Formula; Symmetry; System; Method; Remark; Lowest optical phonon at the zone centre (negative if imaginary) [cm⁻¹]
cubic Pd3Mg3P4; P-43m; -; MACE-MPA-0 (machine-learned potential); -; 69.32
orthorhombic ScTeCl; Pmmn; -; rev-vdW-DF2; -; 54.66
tetragonal AlCd2CuTe4; I-42m; -; GAM; -; 42.26
rhombohedral LaH2I; R-3m; -; PBEsol+D3(BJ); -; 38.80
rhombohedral Ga6InAs7; R3m; -; MACE-MPA-0 (machine-learned potential); -; 28.63
hexagonal strontium nickelate; P6_3/mmc; -; PBEsol; -; -56.87
orthorhombic AlIn3YN5; Imm2; -; PBEsol; -; 70.68
orthorhombic BiTiTa2; Cmcm; -; PET-MAD-S 1.6 (machine-learned potential); -; 40.11
tetragonal AlMg2NaSe4; I-42m; -; PBEsol; -; 63.62
monoclinic antimony pentachloride; P2_1/c; pressurized to 2 GPa; rVV10; -; 31.09
orthorhombic Mo2W3Ta3; Cmm2; -; MACE-MPA-0 (machine-learned potential); -; 42.13
Ba2Pb2Sb2O; I4/mmm; -; N12; -; -80.65
Al3TeSe2; C2/m; -; PET-OMat-S+D3(BJ) (machine-learned potential); -; 47.07
CrPt3As2; Ibam; -; PBEsol; not the ground state; -26.99
tetragonal ZnCo2Er3; P4/mmm; -; PET-OMat-S (machine-learned potential); -; 49.03
monoclinic Pb3Te4; C2/m; -; MACE-MPA-0 (machine-learned potential); -; 20.38
monoclinic Co6Pd; C2/m; -; PET-OMat-S (machine-learned potential); -; 108.5
monoclinic Fe2Mn2Ge2N; C2/m; -; MACE-MPA-0 (machine-learned potential); -; 82.44
monoclinic Ni3CoFe2; P2/m; -; PET-OMat-S (machine-learned potential); -; 116.7
orthorhombic Mo5Hf; Cmmm; -; SevenNet-l3i5 (machine-learned potential); -; 102.2
trigonal MoRu3N2; P3m1; -; PBEsol; -; -53.65
tetragonal Cu3FeTa4; P4/mmm; -; HSE06; -; 56.65
InAlSb2; R3m; -1% biaxial strain in the (0001) plane; PBEsol; -; 36.47
tetragonal Ga3Ni2Co; P4/mmm; -; SevenNet-0 (machine-learned potential); -; 91.05
monoclinic Ta2TiScO8; P2; -; SevenNet-l3i5 (machine-learned potential); -; 100.5
rhombohedral InLuSe2; R-3m; -; SevenNet-0 (machine-learned potential); -; 35.00
trigonal InAl5As4Bi2; P3m1; -; PBEsol; -; 18.34
Ru4PtGa5; P4/mmm; -; PBEsol; -; 50.09
LiIn3Sb2Te2; P-4m2; -; PBEsol; -; 33.10
PbTe; P63/mmc; -; PBEsol; -; 24.00
Ir7Ge3Si; P-6m2; -; MACE-MPA-0 (machine-learned potential); -; -57.14
Pb2ZrHfO6; P4mm; -; MACE-MPA-0 (machine-learned potential); -; -57.20